Simulation summary

formula; method; γ_int [J/m^2]
RhGe on AlSb(001); r²SCAN; 0.26